Crystal & Symmetry & Case & Theory & Remark & Total magnetic moment per cell [Bohr magnetons] & Largest on-site spin moment [Bohr magnetons] \\
\hline
ordered In0.2Al0.8P0.6As0.4 & Cm & neutral phosphorus vacancy (site 3 of 3), 30-atom supercell & HSE06 hybrid DFT & doubtful & 0.000 & 0.000 \\
LiAg3O2 & Ibam & neutral lithium vacancy, 24-atom supercell & DFT (PBE) & doubtful & 0.158 & 0.011 \\
LuInAsCl & - & neutral chlorine vacancy in a sheet, 36-atom supercell & r2SCAN meta-GGA & - & 1 & 0.043 \\
CdAl2O4 & I4_1/amd & thallium-for-cadmium substitution, 1 in every 4 substituted & DFT (PBE) & doubtful & 0.367 & 0.095 \\
InGaO3 & R-3 & neutral indium vacancy, 40-atom supercell & SCAN & - & 3 & 0.563 \\
ordered W0.25Mo0.75S2 & P1 & scandium-for-molybdenum substitution (site 2 of 3), 1 in every 12 substituted & r²SCAN+D3(BJ)-ATM & doubtful & 0.444 & 0.091 \\
CsAlO2 & Fd-3m & Sn substituting for Al, 1 in 8 & DFT (PBEsol) & - & 0.927 & 0.203 \\
ordered Zn2Sn0.5Si0.5O4 & I-4 & neutral zinc vacancy, 28-atom supercell & DFT (PBE) & - & 2 & 0.255 \\
ordered Hf0.5Zr0.5GeO4 & I-4 & gallium-for-germanium substitution (site 2 of 2), 1 in every 4 substituted & DFT (PBEsol) & doubtful & 0.001 & 0.000 \\
ordered Mg0.5Zn0.5O & C2/m & neutral magnesium vacancy, 48-atom supercell & DFT-LDA & doubtful: the moment doesn't fit the electron count, so bands are partly filled on this k-mesh & 0.697 & 0.076 \\
Al3PAsSb & P3m1 & selenium-for-phosphorus substitution, 1 in every 4 substituted & DFT (PBEsol) & doubtful & 0.121 & 0.004 \\
CrO3 & Ama2 & N substituting for O (site 1 of 3), 16.7% N & TPSS & - & 1 & 0.517 \\